Calculated properties

With r²SCAN+rVV10, we obtain for cubic NiAl (110) on top of cubic Cs₂SnCl₆ (110) (remark: this method failed a lab check: work of separation) a work of separation W_sep of 0.57 J/m2.

With r²SCAN+rVV10 with dielectric-dependent hybrid r²SCAN band edges, we obtain for tetragonal ZnSnSb₂ (110) on a cubic InAs (110) substrate (remark: not checked against measurements) a valence band discontinuity ΔE_v (positive if higher in ZnSnSb₂) of 0.61 eV and a conduction band discontinuity ΔE_c (positive if higher in ZnSnSb₂) of 0.64 eV.